Simulation summary

Ta2NiIrP2 in P21/m, #11, superlattice, 4/4 stacking by MACE-MPA-0 (machine-learned potential) → compression modulus 268 GPa
MoNi3 in Pm-3m, #221 by SevenNet-l3i5 (machine-learned potential) → VRH shear modulus G 58.04 GPa, Young's modulus (Voigt–Reuss–Hill average) 161.8 GPa, c11 305.0 GPa, c12 229.8 GPa, c44 77.62 GPa, maximum zone-centre phonon frequency ω_max of the modelled cell 244.5 cm^-1
SnGeS2 in P21/c, 2 + 2 superlattice by hybrid DFT (HSE06) → calculated E_g 1.52 eV
Sn2Bi2Te3Se3 in Pm, 1 + 1 superlattice by hybrid DFT (HSE06) (remark: doubtful: it includes the strain energy of another functional's geometry) → enthalpy of formation -0.26 eV per atom
Be4CoAl in F-43m by DFT (PBEsol) → birefringence Δn (n_e − n_o) 0.000
LaScAg2Cd2P4 in P3m1, #156, superlattice, 1/1 stacking by hybrid DFT (HSE06) → enthalpy of formation -0.70 eV per atom
KInAs in C2/m, #12 by DFT (LDA) (remark: doubtful: the gap is so narrow that the bands may be inverted) → harmonic mean of the directional hole effective masses 0.691 m₀
GaAlSeS, sheet, two layers, parallel, Se over Se by LDA (VWN) → calculated direct band gap 1.840 eV